Calculated properties

Compound  System  Method  Remark  C_Q(¹¹⁵In) [MHz]
reduced-density amorphous InGaZnO4 (ρ = 5.53 g cm⁻³)  In atom (bonded to 6 O; 3.49 Å from the defect) at an O vacancy (charge 0; the missing O was bonded to 2 In and 1 Ga; nearest metals In at 1.5 Å, Ga at 1.7 Å, In at 2.5 Å, Zn at 3.2 Å and In at 3.5 Å)  HSE06 on r²SCAN geometries  such values missed their lab check, which had only other elements; a learned potential made the glass; the sign means little, as η is near 1  121